## sulvanite-type copper vanadium telluride, zinc substitutional on copper, 1 out of 12
PBEsol+DMFT results
largest lasting moment of a d shell in the paramagnet: 0.824 μB
largest instantaneous moment of a d shell: 2.021 μB

## Cs2NiBr5 [I4mm], (100) surface, 7.5 Å film
PBEsol+DMFT results
largest lasting moment of a d shell in the paramagnet: 1.088 μB
largest instantaneous moment of a d shell: 1.426 μB